Calculated properties

tetragonal Pb<sub>3</sub>Sn<sub>2</sub>ZnS<sub>6</sub> (#99), at 0.5 GPa by LDA => volume 22.7 Å³/atom
monoclinic W<sub>7</sub>Mo (#12) by GFN1-xTB (tight binding) => volume 17.2 Å³/atom
tetragonal SnSi<sub>4</sub>C<sub>5</sub> (#119), -0.75% equibiaxial strain in (100) by PET-MAD-S 1.6 (machine-learned potential) => volume 11.2 Å³/atom
trigonal MgPbZnS<sub>3</sub> (#156) by PET-MAD-S 1.6 (machine-learned potential) => volume 19.9 Å³/atom